formula	system	theory	remark	result
silicon-I	Co–Zn defect pair (Coᵢ–Zn(Si)), charge -1, spin 1, about C3v symmetry, nucleus: Si with 4 Si at 2.34 to 2.39 Å and 1 Co at 2.48 Å, 2.48 Å from the atom with the most spin, mean of 3 alike	r²SCAN on HSE06 geometries	the isotropic part lacks core polarization	²⁹Si a_iso -8.27 MHz; anisotropic ²⁹Si hyperfine constant b (A∥ = a + 2b) -0.86 MHz
In diffusion along the coincidence interface of Cu(111) with N-terminated TiN(111)	matched at 4:3 surface cells, rotated by 30°, TiN strained by -2.4% and -2.4%	RPBE	the same calculation in r2SCAN missed its lab check; an idealized interface	E_seg relative to the most stable bulk Cu site (negative = bound) -0.16 eV